DFT results

HSE06 gives Ga₄N₃As (space group Cm, no. 8) a computed electronic band gap of 0.00 eV.
HSE12s predicts that the germanium ditelluride (001) surface (space group C2/c, no. 15) (17.2 Å slab) has a computed electronic band gap of 0.90 eV. Experimentally, GeTe2 (phase not stated) has an optical gap of 0.84 eV (film, annealed at 80 °C, partly crystallised, Tauc plot).
HSE06 gives the Cd₄SnS₅ (100) surface (space group I4/mmm, no. 139) (7.7 Å slab) a computed electronic band gap of 1.13 eV.
HSE06 predicts that the (11-20) surface of LaAu2ZnAl2 (space group P-3m1) (8.8 Å film) has a computed electronic band gap of 0.00 eV.
HISS predicts that the Ba₃Ag₄Sn₂ (010) surface (space group C2/m, no. 12) (4.8 Å slab) has a computed electronic band gap of 0.00 eV.
HSE06 predicts that MgCd2Te3 (space group Cc) has a computed electronic band gap of 2.09 eV.
HSE06 predicts that the WTiO₄ (100) surface (space group P2₁2₁2, no. 18) (11.6 Å slab) has a computed electronic band gap of 0.00 eV.
HSEsol gives the YCo₂Ga₂ (100) surface (space group I4/mmm, no. 139) (8.0 Å slab) a computed electronic band gap of 0.00 eV.
HSE06 gives the Sc₅ZrRh₆ (010) surface (space group Cmmm, no. 65) (20.2 Å slab) a computed electronic band gap of 0.00 eV.
HSE06 predicts that the KTiS₂ (112̄0) surface (space group R3m, no. 160) (5.3 Å slab) has a computed electronic band gap of 0.00 eV.
PBEsol gives K₄InGa₃S₈ (space group P1, no. 1) a computed electronic band gap of 2.46 eV.
HSE06 gives Ti₄Ru₈SnGe₃ (space group Pm3̄m, no. 221) a computed electronic band gap of 0.77 eV.
HSEsol predicts that A15 niobium-germanium has a computed electronic band gap of 0.00 eV. Experimentally, it has a band gap of 0 eV (A15, a metal, no gap).
HSE06 gives the δ′-dititanium nitride (101) surface (space group I4₁/amd, no. 141) (14.9 Å slab) a computed electronic band gap of 0.00 eV.
HSE06 predicts that the Ti₂Bi (100) surface (space group I4/mmm, no. 139) (4.1 Å slab) has a computed electronic band gap of 0.00 eV.
PBEsol gives kesterite copper zinc silicon sulfide a computed electronic band gap of 1.60 eV. As measured, Cu2ZnSiS4 (α, orthorhombic) has a band gap of 3.04 eV.
HSE06 gives MgTl₂SiTeSe₃ (space group Cm, no. 8) a computed electronic band gap of 1.43 eV.
M06 predicts that Au₃TaSe₃S (space group R3m, no. 160) has a computed electronic band gap of 1.95 eV.
r²SCAN predicts that Zr₃SeS (space group Cmcm, no. 63) has a computed electronic band gap of 0.00 eV.
LDA gives the CaZnIn₄ (110) surface (space group Cmcm, no. 63) (13.0 Å slab) a computed electronic band gap of 0.00 eV.
BEEF-vdW predicts that NiPtBi2 (space group P-3m1) has a computed electronic band gap of 0.00 eV.
HSE03 gives the Mn₃Co₃Si₂ (112̄0) surface (space group R3m, no. 160) (7.9 Å slab) a computed electronic band gap of 0.00 eV.
HSE06 gives the Ca₅As₄P₄ (010) surface (space group C2/m, no. 12) (18.1 Å slab) a computed electronic band gap of 1.84 eV.
HSEsol gives the MnFePtNi₃ (110) surface (space group P4mm, no. 99) (7.4 Å slab) a computed electronic band gap of 0.00 eV.